substrate-free ZrO$_{2}$ film with a thickness of 6 cation layers, cut parallel to the (111) plane of the polar Pca21 crystal, polarization along c, 1 OH⁻ added on the face P points toward and 1 H⁺ on the face it points away from, 1 Sr replacing Zr with 1 O vacancy per 46 Å² cell, dopants in the middle of the film; one-shot HSE06 on r2SCAN+rVV10 orbitals and geometries (remark: not checked against measurements; the doped film is only metastable; sensitive to the arrangement of H; the k-mesh can miss a band edge); ionization energy at the positive polar face 7.28 eV; ionisation energy at the polarisation's negative face 6.72 eV; electron affinity χ of the positively poled surface 2.17 eV; EA (negative polar face) 1.60 eV; calculated VBM–CBM gap (counting any surface states) 5.12 eV
a free-standing (111) film of 6 cation layers cut from monoclinic (P21/c) ZrO2, bare, doped with 2 Al for Zr and 1 O vacancy per 49 Å² cell, dopants in the middle layers; r2SCAN+rVV10 (remark: not checked against measurements; the k-mesh can miss a band edge); ionization energy (IE) on the side with the higher vacuum energy 7.11 eV; ionization energy of the surface with the lower vacuum level 6.71 eV; electron affinity χ on the side with the higher vacuum level 3.15 eV; EA (lower-vacuum-level face) 2.75 eV; calculated VBM–CBM gap (counting any surface states) 3.96 eV
a free-standing (001) film of 6 cation layers cut from polar orthorhombic (Pca21) ZrO2, polar axis c, 1×2 cell, with 2 × (OH⁻ added on the positive face and H⁺ added on the negative face), doped with 2 Sm for Zr and 1 O vacancy per 53 Å² cell, dopants in the outermost cation layer at the polarization's positive face; r2SCAN+rVV10 (remark: not checked against measurements; includes a lasting rearrangement of the host; sensitive to the arrangement of H; the k-mesh can miss a band edge; 4f levels left out); ionization energy at the positive polar face 6.28 eV; ionisation energy at the polarisation's negative face 5.58 eV; electron affinity χ of the positively poled surface 2.40 eV; EA (negative polar face) 1.70 eV; calculated VBM–CBM gap (counting any surface states) 3.88 eV
T-phase (P42/nmc) Hf$_{0.5}$Zr$_{0.5}$O$_{2}$ (001) film with 6 layers of metal ions and vacuum on both sides, layered order with alternate Hf and Zr planes, 3.6 × 3.6 × 5.2 Å reference cell for indices, +1.5% biaxial lattice strain, no surface passivation; HSE06 on r2SCAN+rVV10 geometries (remark: this method missed its lab check; it may have no barrier to the lower form; only metastable; the k-mesh can miss a band edge); E$_{vac}$ − E$_{VBM}$(bulk) averaged over both surfaces 8.66 eV